Q: What does r2SCAN give for BiMgS2Br in C2/m?
A: The m_h* (harmonic average over directions) is 1.442 mₑ.

Q: What does PBEsol give for the yttrium tin arsenide YSnAs2 in P4/mmm?
A: The Debye temperature (elastic) is 275.7 K.